Q: What does DFT-r2SCAN give for LuTaB4 in P6/mmm?
A: The atomic volume is 9.9 Å³ per atom.

Task: estimate the DFT-r2SCAN result for Tb4Ti3O12 in R-3.
Answer: atomic volume 11.3 Å³ per atom

Task: estimate the r2SCANh result for BaPbTi2O6 in P4mm.
Answer: atomic volume 12.7 Å³ per atom

Q: What does HSEsol give for Ba3Sr2In2Se6 in R-3m?
A: The atomic volume is 31.8 Å³ per atom.

Task: estimate the DFT-r2SCAN result for Ti3SnO7 in P-1.
Answer: atomic volume 12.1 Å³ per atom

Task: estimate the DFT-r2SCAN result for FeAl3N4 in P-43m.
Answer: atomic volume 10.7 Å³ per atom

Q: What does DFT-r2SCAN give for MgTi4B4N3 in P-3m1?
A: The atomic volume is 9.1 Å³ per atom.

Task: estimate the r2SCANh result for HgAlSbTe in Pmm2.
Answer: atomic volume 32.2 Å³ per atom